DFT results

Formula  Space group  System  Functional  Remark  Surface energy σ [J/m^2]  experimental value
Mo  Im-3m  (110) surface, 19.9 Å film  PBEsol  -  3.1  Mo (bcc, Im-3m): mean surface energy = 2.2 J/m²
(100) Ni3AuIn2 surface  I4mm, #107  slab thickness = 5.8 Å  PBEsol  -  1.3  -
(110) B2 TaMo surface  -  slab thickness = 9.0 Å  PBE  doubtful: it includes the strain energy of another functional's geometry  2.7  -
(110) zinc-blende gallium arsenide surface  -  slab thickness = 22.4 Å  PBEsol  doubtful: it includes the strain energy of another functional's geometry  0.7  surface energy = 0.76 J/m² (single crystal, (110) face, double cantilever beam)
In3P2As  P3m1  (11-20) surface, 8.4 Å film  PBEsol  -  0.6  -
(11-20) CuPt-type Ga2AsSb surface  -  slab thickness = 6.3 Å  LDA  doubtful: it includes the strain energy of another functional's geometry  0.7  -
(110) Ru2CoPtAl4 surface  P4/mmm, #123  slab thickness = 4.2 Å  r2SCAN  doubtful: it includes the strain energy of another functional's geometry  2.2  -
(311) face-centered cubic rhodium surface  -  slab thickness = 8.0 Å  PBEsol  -  2.9  -
(001) Fe4Co surface  I4/mmm, #139  slab thickness = 21.1 Å  PBEsol  -  3.1  -
(010) VWSi4 surface  Cmmm, #65  slab thickness = 7.8 Å  r2SCAN  doubtful: it includes the strain energy of another functional's geometry  2.4  -
(11-20) A-type yttrium oxide surface  -  slab thickness = 7.3 Å  revTPSS  doubtful: it includes the strain energy of another functional's geometry  1.5  Y2O3 (cubic, Ia-3): mean surface energy = 1.66 J/m² (surface enthalpy)
CdHgSTe  P3m1  (11-20) surface, 6.6 Å film  LDA  doubtful: it includes the strain energy of another functional's geometry  0.3  -
(010) hafnium titanate surface  P2_1/m, #11  slab thickness = 3.8 Å  r2SCAN  doubtful: it includes the strain energy of another functional's geometry  0.6  -
BP  R-3m  (11-20) surface, 8.1 Å film  PBE  -  1.9  -
(110) HZO surface  I4_1/a, #88  slab thickness = 3.6 Å  PET-OMat-S+D3(BJ) (machine-learned potential)  -  1.2  -
(001) Ta2NbC3 surface  I4/mmm, #139  slab thickness = 20.0 Å  SevenNet-0 (machine-learned potential)  -  1.7  -